InGaZnO₄ in the amorphous state, O atom (neighbours Ga at 1.90 Å (which has 5 O), In at 2.09 Å (6 O), In at 2.10 Å (5 O); 2.55 Å from the defect) at an O vacancy (charge +2; the missing O was bonded to 2 In and 1 Zn; nearest metals Zn at 2.1 Å, In at 2.2 Å, In at 2.4 Å, Ga at 3.1 Å and Ga at 3.4 Å), spectral broadening 1 eV, measured ZnO peak used as the energy calibration standard; r²SCAN with half a core hole (remark: not checked against measurements; a learned potential made the glass); peak cross-section of the O K-edge absorption (1st of 3 peaks) 0.77 Mb; peak cross-section of the O K-edge absorption (2nd of 3 peaks) 1.13 Mb; peak cross-section of the O K-edge absorption (3rd of 3 peaks) 0.92 Mb
amorphous SiO₂ with 4.1 OH/nm², reaction O-[C5H15N2Si]* + MoCl5 → O-MoCl4* + [C5H15N2Si]Cl at a full inhibitor layer of tris(dimethylamino)(methyl)silane (bound by SiMe(NMe2)3 + H* → SiC5H15N2* + C2H7N; 1.4 per nm²), 1.45 nm² surface unit cell; rev-vdW-DF2//r²SCAN+rVV10 (remark: not checked against measurements; one patch of a glass that a learned potential made; the slab has a lower form); transition-state energy (relative to the separated reactants) 1.31 eV; reaction energy (from the separated reactants to the adsorbed products) 0.12 eV; reaction energy (from the separated reactants to the separated products) 0.32 eV
gas-phase oxidative addition MoCp2 + HI → MoHCp2I; PBE0-D3(BJ)//ωB97X-D3(BJ) (remark: the same calculation in ωB97M-V missed its lab check on transition metals' reaction enthalpies); reaction enthalpy at 298 K -190.9 kJ/mol
reactant complex (RC) for the abstraction IrCl(CO)₃(g) + H(g) → Ir(CO)₃(g) + HCl(g), doublet state; ωB97M-V//ωB97X-D3(BJ) (remark: not checked against measurements; strong spin-orbit coupling is left out); enthalpy at 298 K relative to the separated reactants -151.2 kJ/mol
hydroxylated monoclinic ZrO₂(-111) surface (4.5 bridging OH/nm²), Zr atom (in C7H12NOZr; bonded to O, N and 5 C, and to 2 O of the surface) of the adsorbed product of the step O-Zr(C5H5)(NMe2)2* + H2O → O-Zr(C5H5)(NMe2)(OH)* + HNMe2 (earlier: ZrCp(NMe2)3 binds at O-H and loses NMe2 as HNMe2), adsorbed at a surface density of 0.75 × 10¹⁴ per cm²; r²SCAN ΔSCF on r²SCAN+rVV10 geometries (remark: its lab check passed, but had no case like this; its calibration, in a metal, may not carry over; the product may have lower forms; less sure for a transition metal in a compound); core-level Zr 3d5/2 binding energy (from the vacuum level of the adsorbate-free surface, calibrated to one measured line) 185.87 eV
the gas-phase reaction Hf(CH3O)3Cp + cyclo[NHSiH2NHSiH2] → Hf(cyclo[NSiH2NHSiH2])(CH3O)3 + CpH, second reactant: a molecular model of a silazane ring of two Si; surface modeled: silicon nitride; ωB97X-D3(BJ) (remark: a structure keeps a stray imaginary mode); activation entropy at 298 K and 1 bar (from separated reactants, singlet path) -182.0 J/(mol K); zero-point contribution to the activation enthalpy (from separated reactants, singlet path) -8.8 kJ/mol
interstitial hydrogen in amorphous indium gallium oxide (In:Ga = 3:1), charge: -1, geometry: hydroxyl, O–Ga: 1.95 Å, O–In: 2.16 Å, H to next O: 1.54 Å; DFT-r2SCAN (remark: a learned potential made the glass; this method's wavenumbers just missed their lab check); harmonic O-H stretch wavenumber 2714 cm-1; O-H bond length 1.015 Å; Bader charge of H 0.61 e
chlorine substituting for oxygen in amorphous indium gallium oxide with In:Ga = 1:1, O site, originally CN = 3 with r(O–Ga) = 1.84, 1.84 Å and r(O–In) = 2.18 Å; HSE06 (relaxed in HSE06) (remark: a learned potential made the glass; not checked against measurements; one site in one model); reaction energy of filling the O vacancy (negative if favourable) (from ½Cl2, charge 0 when empty and +1 when filled, Fermi level at the conduction band minimum) -1.76 eV; reaction energy of filling the O vacancy (negative if favourable) (from ½Cl2, charge +2 when empty and +1 when filled, Fermi level at the conduction band minimum) -1.53 eV
half-Heusler BiNiMg, monocrystalline with (110) top facet, current flow in the plane of that facet and normal to [1-10], zero surface specularity; r²SCAN + a Boltzmann size-effect model (remark: not checked against measurements; its bulk resistivity comes from a calculation that missed its lab check); thin-film resistivity at 295 K (5 nm thick) 18.8 μΩ cm; thin-film resistivity at 295 K (10 nm thick) 14.7 μΩ cm; thin-film resistivity at 295 K (20 nm thick) 12.4 μΩ cm
third transition state in the aqueous cleavage of the Si-O bond of Si(OH)2F-OSi(OH)3 (a cluster model of SiO2) by HF2⁻ with NH4⁺, 3 further explicit waters, etchant at 1 mol/L, its parts already together, associative path; at this point: Si-O breaks; ωB97M-V/SMD//B3LYP-D4; Si-O Wiberg bond order (bond to the leaving group) 0.20; intrinsic atomic orbital charge on the central Si 2.01 e; intrinsic atomic orbital charge on the leaving O -0.89 e
one silver atom on an unsupported InSe monolayer with one selenium vacancy on the upper side; rev-vdW-DF2 on r²SCAN+rVV10 geometries (remark: the same calculation in r2SCAN+rVV10 missed its lab check); binding energy (at its deepest site, against the free atom, positive if bound) 1.71 eV; energy relative to the free atom (at the transition state for passing through) -0.47 eV; energy relative to an adatom on the pristine sheet (at its deepest site) -0.86 eV; energy relative to an adatom on the pristine sheet (at the transition state for passing through) 0.39 eV
free-standing (100) slab of tetragonal (P42/nmc) HfO₂ with 8 cation layers, indexing cell 3.6 Å × 3.6 Å × 5.2 Å, HF uptake of 1 per 37 Å² per side; HSE06 on r²SCAN+rVV10 geometries (remark: not checked against measurements; it may have no barrier to the lower form; only metastable); surface energy (mean of both faces, relative to the crystal and free HF at 0 K) 0.4 J/m²; energy relative to the bulk monoclinic (P21/c) phase and free HF at 0 K 266.1 meV per cation